Computed values

1. low-density amorphous InGaZnO4 (5.24 g/cm³), O atom (neighbours Zn at 1.89 Å (which has 3 O), In at 2.11 Å (5 O), In at 2.17 Å (5 O); 2.7 Å from the defect) at an O vacancy (charge 0; the missing O was bonded to 2 Ga and 1 Zn; nearest metals Ga at 1.4 Å, Ga at 1.6 Å, Zn at 2.2 Å, Ga at 3.3 Å and In at 3.3 Å): LAK with a full core hole on r²SCAN geometries (remark: such values missed their lab check; a learned potential made the glass) E_onset(with defect) − E_onset(without defect) for the same atom's O K-edge absorption 0.06 eV, O K-edge XAS spectral centroid relative to that of the same atom in the absence of the defect -0.09 eV
2. amorphous Ga-Zn-O with Ga:Zn = 2:1, O atom (of a hydroxyl; neighbours Ga at 1.91 Å (which has 5 O), Zn at 1.93 Å (4 O); H at 0.984 Å; 0.98 Å from the defect) at interstitial H (charge +1; as a hydroxyl; nearest metals Ga at 2.4 Å, Ga at 2.5 Å, Zn at 2.5 Å, Ga at 2.6 Å and Ga at 3.4 Å): r²SCAN with a full core hole (remark: such values missed their lab check; a learned potential made the glass; includes a lasting rearrangement of the glass) E_onset(with defect) − E_onset(without defect) for the same atom's O K-edge absorption 1.31 eV, O K-edge XAS spectral centroid relative to that of the same atom in the absence of the defect 1.10 eV
3. amorphous In-Ga-Zn-O (In:Ga:Zn = 1:2:1), O atom (neighbours Ga at 1.86 Å (which has 4 O), Ga at 1.88 Å (4 O), Zn at 1.90 Å (3 O); 2.85 Å from the defect) at an O vacancy (charge +2; the missing O was bonded to 1 In, 1 Ga and 2 Zn; nearest metals Ga at 2.5 Å, In at 2.6 Å, Zn at 2.6 Å, Zn at 3.4 Å and Ga at 3.5 Å): r²SCAN with half a core hole (remark: such values missed their lab check; a learned potential made the glass) E_onset(with defect) − E_onset(without defect) for the same atom's O K-edge absorption -0.10 eV, O K-edge XAS spectral centroid relative to that of the same atom in the absence of the defect -0.02 eV
4. amorphous In-Ga-Zn oxide (In:Ga:Zn = 2:3:1), O atom (neighbours Ga at 1.85 Å (which has 4 O), In at 2.09 Å (5 O), In at 2.14 Å (4 O); 2.57 Å from the defect) at an O vacancy (charge +2; the missing O was bonded to 3 In; nearest metals In at 2.2 Å, In at 2.4 Å, In at 2.7 Å, Ga at 2.8 Å and Zn at 3.3 Å): LAK with a full core hole on r²SCAN geometries (remark: such values missed their lab check; a learned potential made the glass) E_onset(with defect) − E_onset(without defect) for the same atom's O K-edge absorption -0.11 eV, O K-edge XAS spectral centroid relative to that of the same atom in the absence of the defect -0.28 eV
5. amorphous In-Zn-O with In:Zn = 1:2, O atom (neighbours Zn at 1.86 Å (which has 3 O), Zn at 1.90 Å (4 O), Zn at 1.94 Å (4 O); 3.28 Å from the defect) at an O vacancy (charge 0; the missing O was bonded to 1 In and 3 Zn; nearest metals In at 1.3 Å, Zn at 1.7 Å, Zn at 2.4 Å, Zn at 2.6 Å and Zn at 3.5 Å): LAK with a full core hole on r²SCAN geometries (remark: such values missed their lab check; a learned potential made the glass) E_onset(with defect) − E_onset(without defect) for the same atom's O K-edge absorption -0.67 eV, O K-edge XAS spectral centroid relative to that of the same atom in the absence of the defect 0.35 eV
6. amorphous In-Ga-Zn-O (In:Ga:Zn = 2:1:3), O atom (neighbours Ga at 1.95 Å (which has 5 O), Zn at 2.11 Å (3 O), In at 2.34 Å (5 O), In at 2.36 Å (6 O), In at 2.46 Å (5 O); 2.1 Å from the defect) at an O vacancy (charge 0; the missing O was bonded to 2 In and 1 Zn; nearest metals Zn at 1.3 Å, In at 2.1 Å, In at 2.2 Å, Ga at 2.9 Å and Ga at 3.0 Å): LAK with a full core hole on r²SCAN geometries (remark: such values missed their lab check; a learned potential made the glass) E_onset(with defect) − E_onset(without defect) for the same atom's O K-edge absorption -0.29 eV, O K-edge XAS spectral centroid relative to that of the same atom in the absence of the defect -0.29 eV